First-principles data

Q: What does binary-encounter-Bethe (BEB) theory on Hartree-Fock orbitals with an ωB97M-V threshold give for gaseous SeCl(NMe2) (name: chloro(dimethylamido)selenium) (remark: not checked against measurements)?
A: The total electron-impact ionization cross section at the peak is 14.5 Å² and the energy of the electron-impact ionisation cross-section maximum is 71 eV.

Task: estimate the binary-encounter-Bethe (BEB) theory on Hartree-Fock orbitals with an ωB97M-V threshold result for gaseous InMe(OSiMe3) (name: methyl(trimethylsiloxo)indium) (remark: not checked against measurements).
Answer: total electron-impact ionization cross section at the peak 20.2 Å² and energy of the electron-impact ionisation cross-section maximum 75 eV

Task: estimate the binary-encounter-Bethe (BEB) theory on Hartree-Fock orbitals with an ωB97M-V threshold result for gaseous hmds (name: bis(trimethylsilyl)aminyl radical).
Answer: total electron-impact ionization cross section at the peak 24.9 Å²

Q: What does binary-encounter-Bethe (BEB) theory on Hartree-Fock orbitals with an ωB97M-V threshold give for gaseous SnF4(NMe3) (name: tetrafluoro(trimethylamine)tin) (remark: not checked against measurements)?
A: The total electron-impact ionization cross section at the peak is 15.4 Å² and the energy of the electron-impact ionisation cross-section maximum is 98 eV.

Q: What does binary-encounter-Bethe (BEB) theory on Hartree-Fock orbitals with an ωB97M-V threshold give for gaseous MnH(CO)2 (name: dicarbonylhydridomanganese) (remark: not checked against measurements; Hartree-Fock's electronic state may differ from DFT's; a ground state's spin is unsure)?
A: The total electron-impact ionization cross section at the peak is 8.70 Å² and the energy of the electron-impact ionisation cross-section maximum is 90 eV.

Task: estimate the binary-encounter-Bethe (BEB) theory on Hartree-Fock orbitals with an ωB97M-V threshold result for gaseous SiH2(py) (name: dihydrido(pyridine)silicon) (remark: not checked against measurements).
Answer: total electron-impact ionization cross section at the peak 16.5 Å² and energy of the electron-impact ionisation cross-section maximum 66 eV

Q: What does binary-encounter-Bethe (BEB) theory on Hartree-Fock orbitals with an ωB97M-V threshold give for gaseous SiCl2(SMe2) (name: dichloro(dimethyl sulfide)silicon) (remark: not checked against measurements)?
A: The total electron-impact ionization cross section at the peak is 18.7 Å² and the energy of the electron-impact ionisation cross-section maximum is 68 eV.

Q: What does binary-encounter-Bethe (BEB) theory on Hartree-Fock orbitals with an ωB97M-V threshold give for gaseous SnCl2(thf) (name: dichloro(tetrahydrofuran)tin) (remark: not checked against measurements)?
A: The total electron-impact ionization cross section at the peak is 21.0 Å² and the energy of the electron-impact ionisation cross-section maximum is 72 eV.

Q: What does binary-encounter-Bethe (BEB) theory on Hartree-Fock orbitals with an ωB97M-V threshold give for gaseous Mo(CO)2 (name: dicarbonylmolybdenum) (remark: not checked against measurements; Hartree-Fock's electronic state may differ from DFT's; a ground state's spin is unsure)?
A: The total electron-impact ionization cross section at the peak is 11.6 Å² and the energy of the electron-impact ionisation cross-section maximum is 78 eV.

Task: estimate the binary-encounter-Bethe (BEB) theory on Hartree-Fock orbitals with an ωB97M-V threshold result for gaseous Hf(OMe)3(SMe) (name: (methanethiolato)trimethoxohafnium) (remark: not checked against measurements; Hartree-Fock's electronic state may differ from DFT's).
Answer: total electron-impact ionization cross section at the peak 23.1 Å² and energy of the electron-impact ionisation cross-section maximum 78 eV

Q: What does binary-encounter-Bethe (BEB) theory on Hartree-Fock orbitals with an ωB97M-V threshold give for gaseous IrCp(CO)(N2) (name: carbonyl(cyclopentadienyl)(dinitrogen)iridium) (remark: not checked against measurements; Hartree-Fock's electronic state may differ from DFT's)?
A: The total electron-impact ionization cross section at the peak is 21.4 Å² and the energy of the electron-impact ionisation cross-section maximum is 80 eV.

Task: estimate the binary-encounter-Bethe (BEB) theory on Hartree-Fock orbitals with an ωB97M-V threshold result for gaseous MoCpF2 (name: (cyclopentadienyl)difluoromolybdenum) (remark: not checked against measurements; Hartree-Fock's electronic state may differ from DFT's; a ground state's spin is unsure).
Answer: total electron-impact ionization cross section at the peak 16.2 Å² and energy of the electron-impact ionisation cross-section maximum 87 eV

Q: What does binary-encounter-Bethe (BEB) theory on Hartree-Fock orbitals with an ωB97M-V threshold give for gaseous Zr(tBu)Cl3 (name: (tert-butyl)trichlorozirconium) (remark: not checked against measurements; Hartree-Fock's electronic state may differ from DFT's)?
A: The total electron-impact ionization cross section at the peak is 23.0 Å² and the energy of the electron-impact ionisation cross-section maximum is 74 eV.

Task: estimate the binary-encounter-Bethe (BEB) theory on Hartree-Fock orbitals with an ωB97M-V threshold result for gaseous Zn(NHtBu) (name: (tert-butylamido)zinc) (remark: not checked against measurements).
Answer: total electron-impact ionization cross section at the peak 16.0 Å² and energy of the electron-impact ionisation cross-section maximum 76 eV

Q: What does binary-encounter-Bethe (BEB) theory on Hartree-Fock orbitals with an ωB97M-V threshold give for gaseous RhCl4 (name: rhodium tetrachloride) (remark: not checked against measurements; its ionization threshold is unsure; Hartree-Fock's electronic state may differ from DFT's)?
A: The total electron-impact ionization cross section at the peak is 15.5 Å² and the energy of the electron-impact ionisation cross-section maximum is 77 eV.

Q: What does binary-encounter-Bethe (BEB) theory on Hartree-Fock orbitals with an ωB97M-V threshold give for gaseous PCl (name: phosphorus monochloride) (remark: not checked against measurements)?
A: The total electron-impact ionization cross section at the peak is 6.87 Å² and the energy of the electron-impact ionisation cross-section maximum is 62 eV.

Task: estimate the binary-encounter-Bethe (BEB) theory on Hartree-Fock orbitals with an ωB97M-V threshold result for gaseous SnFBr3 (name: tribromofluorotin) (remark: not checked against measurements).
Answer: total electron-impact ionization cross section at the peak 14.6 Å² and energy of the electron-impact ionisation cross-section maximum 68 eV

Task: estimate the binary-encounter-Bethe (BEB) theory on Hartree-Fock orbitals with an ωB97M-V threshold result for gaseous SiCl3(OH) (name: trichloro(hydroxy)silane) (remark: not checked against measurements).
Answer: total electron-impact ionization cross section at the peak 12.6 Å² and energy of the electron-impact ionisation cross-section maximum 76 eV

Q: What does binary-encounter-Bethe (BEB) theory on Hartree-Fock orbitals with an ωB97M-V threshold give for gaseous Ga(SH) (name: (sulfanyl)gallium) (remark: not checked against measurements)?
A: The total electron-impact ionization cross section at the peak is 7.69 Å² and the energy of the electron-impact ionisation cross-section maximum is 59 eV.

Task: estimate the binary-encounter-Bethe (BEB) theory on Hartree-Fock orbitals with an ωB97M-V threshold result for gaseous MoH(CO) (name: carbonylhydridomolybdenum) (remark: not checked against measurements; Hartree-Fock's electronic state may differ from DFT's).
Answer: total electron-impact ionization cross section at the peak 8.59 Å² and energy of the electron-impact ionisation cross-section maximum 72 eV

Q: What does binary-encounter-Bethe (BEB) theory on Hartree-Fock orbitals with an ωB97M-V threshold give for gaseous SbF2Cl (name: chlorodifluoroantimony) (remark: not checked against measurements)?
A: The total electron-impact ionization cross section at the peak is 8.05 Å² and the energy of the electron-impact ionisation cross-section maximum is 86 eV.

Task: estimate the binary-encounter-Bethe (BEB) theory on Hartree-Fock orbitals with an ωB97M-V threshold result for gaseous ZnMe(iBu) (name: isobutyl(methyl)zinc) (remark: not checked against measurements).
Answer: total electron-impact ionization cross section at the peak 16.6 Å² and energy of the electron-impact ionisation cross-section maximum 76 eV

Q: What does binary-encounter-Bethe (BEB) theory on Hartree-Fock orbitals with an ωB97M-V threshold give for gaseous La(iPr-fmd)2 (name: bis(N,N'-diisopropylformamidinato)lanthanum) (remark: not checked against measurements; Hartree-Fock's electronic state may differ from DFT's)?
A: The total electron-impact ionization cross section at the peak is 48.9 Å² and the energy of the electron-impact ionisation cross-section maximum is 74 eV.

Task: estimate the binary-encounter-Bethe (BEB) theory on Hartree-Fock orbitals with an ωB97M-V threshold result for gaseous InBrI (name: bromoiodoindium) (remark: not checked against measurements).
Answer: total electron-impact ionization cross section at the peak 13.1 Å² and energy of the electron-impact ionisation cross-section maximum 60 eV